{"compound": "isolated slab with 8 metal-atom layers built from bulk ferroelectric Pca21 HfO2 in the (101) orientation", "system": "polar axis [001], 36 Å² surface cell with 1 × (N substituted for O on the P+ surface, H⁺ adsorbed on the P− surface)", "method": "HSE06 on r2SCAN+rVV10 geometries", "remark": "not checked against measurements", "surface formation energy (mean of both faces, relative to the crystal and free NH3 and H2O at 0 K) [J m-2]": 1.91, "energy measured from bulk monoclinic (P21/c) and reservoirs of free NH3 and H2O at 0 K [meV per cation]": 615.5, "bulk energy of the parent phase with respect to monoclinic P21/c bulk [meV per cation]": 72.4, "energy change relative to the clean slab per surface charge pair added, with NH3 uptake and H2O release (negative if favourable) [eV]": -0.048}
{"compound": "free-standing (-111) slab of monoclinic (P21/c) ZrO2 with 5 cation layers", "system": "pristine surfaces, ε_biaxial = -1.5%", "method": "LDA on r2SCAN+rVV10 geometries", "remark": "not checked against measurements", "surface formation energy (mean of both faces, relative to the equally strained crystal) [J m-2]": 1.25, "formation energy from unstrained monoclinic (P21/c) bulk [meV per cation]": 328.7, "energy of the corresponding bulk at the same strain with respect to unstrained monoclinic (P21/c) bulk [meV per cation]": -5.9, "magnitude of the vacuum-level step across the film [eV]": 0.00}
{"compound": "a free-standing (011) film of 12 cation layers cut from polar orthorhombic (Pca21) Hf0.5Zr0.5O2", "system": "polar axis c, Hf and Zr in alternate planes, 1×2 cell, with 1 × (O²⁻ added on the positive face and O²⁻ taken off on the negative face) per 75 Å² cell", "method": "r2SCAN+rVV10", "remark": "not checked against measurements", "surface formation energy (mean of both faces) [J m-2]": 1.89, "total energy relative to the bulk m-phase (P21/c) [meV per cation]": 406.5, "bulk energy of the parent phase with respect to monoclinic P21/c bulk [meV per cation]": 38.7, "vacuum level difference between the polar faces (positive minus negative) [eV]": -0.01}
{"compound": "CoSi2 (cobalt disilicide)", "system": "(112) slab, CaF2 type, unreconstructed, vicinal of (111), intact Si-Co-Si terrace layer, 3rd lowest-energy edge (PBEsol, midpoint μ), min. CN = 4 at Co, ΔN_Si = −1 per period vs. bulk + terraces", "method": "r2SCAN+rVV10 on rescaled PBEsol geometries", "remark": "not checked against measurements", "surface formation energy (chemical potentials midway between the pure elements' limits) [J m-2]": 2.57}
{"compound": "freestanding rutile-type TiO2 (P42/mnm) nanosheet with (100) faces and a thickness of 6 cation layers", "system": "2×2 lateral supercell (A = 54 Å²), top and bottom surfaces each carrying 3 H2O", "method": "PBEsol on r2SCAN+rVV10 geometries", "remark": "the same calculation in r2SCAN+rVV10 missed its lab check", "surface formation energy (mean of both faces, relative to the crystal and free H2O at 0 K) [J m-2]": -0.14, "average adsorption energy E_ads per H2O molecule, referenced to the clean slab (negative if favourable) [eV]": -1.067}
{"compound": "unsupported 6-cation-layer slab model of the (10-10) surface of α-Al2O3 (corundum, R-3c)", "system": "bare slab, Miller indices for a 4.8 × 4.8 × 13.0 Å cell", "method": "r2SCAN on r2SCAN+rVV10 geometries", "remark": "not checked against measurements", "surface formation energy (mean of both faces) [J m-2]": 2.39, "energy relative to the bulk α (corundum, R-3c) phase [meV per cation]": 764.9, "magnitude of the vacuum-level step across the film [eV]": 0.00}
{"compound": "free-standing fluorite (Fm-3m) CeO2(110) slab with 8 cation layers", "system": "42 Å² surface cell, 1 H2O added to each of the top and bottom faces", "method": "r2SCAN+rVV10", "remark": "this method missed its lab check", "surface formation energy (mean of both faces, relative to the crystal and free H2O at 0 K) [J m-2]": 0.99, "average adsorption energy E_ads per H2O molecule, referenced to the clean slab (negative if favourable) [eV]": -1.142}
{"compound": "a free-standing (010) film of 9 cation layers cut from β (C2/m) Ga2O3", "system": "indexed on a 12.2 × 3.0 × 5.8 Å cell, bare", "method": "PBEsol on r2SCAN+rVV10 geometries", "remark": "not checked against measurements", "surface formation energy (mean of both faces) [J m-2]": 1.47, "energy relative to the bulk β (C2/m) phase [meV per cation]": 351.2, "magnitude of the vacuum-level step across the film [eV]": 0.00}
{"compound": "Cu", "space_group": "Fm-3m", "system": "(3 -1 1) surface, unreconstructed, vicinal to (100)", "method": "LDA on rescaled PBEsol geometries", "remark": "not checked against measurements", "surface formation energy [J m-2]": 2.09}